Simulation summary

crystal  symmetry  case  theory  computed bandgap [eV]  measured
Y3Ag2In  P4/mmm  -  PBEsol  0.0  -
antifluorite lithium oxide  -  +1.6% isotropic strain within the (110) plane  r2SCANh  6.5  unstrained Li2O (Fm-3m): band gap 8.0 eV (single crystal)
BaSrAuAs  F-43m  -  PBEsol  0.4  -
orthorhombic Hg1 Se4 Te1 Zn4  Imm2, orthorhombic  -  LAK  1.2  -
AlSnTe3  P-31m  -1% biaxial strain in the (0001) plane  LDA (VWN)  0.5  -
Ba4CdTe5  I4/mmm  -  HSE06  1.3  -
tetragonal Mg2 N2 Zn1  I4/mmm, tetragonal  [100] axis strained uniaxially by -1%  PBE0-1/3  2.5  -
monoclinic As1 Bi2 Sb1 Y4  P2/m, monoclinic  -  r2SCAN  0.0  -
fergusonite lutetium niobate  -  -  HSE06  5.2  -
KAg3ZrSe4  P-43m  -  GW (G₀W₀@HSE06)  2.5  -
half-Heusler ZrRhSb  -  +1.5% (110) biaxial strain, out-of-plane dimension fixed  HSE06  1.4  -
tetragonal Ge1 O4 Pt1  I4_1md, tetragonal  -  HSE06  2.8  -
orthorhombic dititanium carbide  Cmcm, orthorhombic  using the Ti2O cell parameters  HSE06  0.0  -
TiRh2Al  P4/mmm  -  r2SCAN  0.0  -
hexagonal Cu1 Hf1 Sn1  P6_3mc, hexagonal  [1-100] axis strained uniaxially by +2%  r2SCAN+SOC  0.0  -
ScPtSb  F-43m  on the lattice of YPtSb  HSE06  0.6  -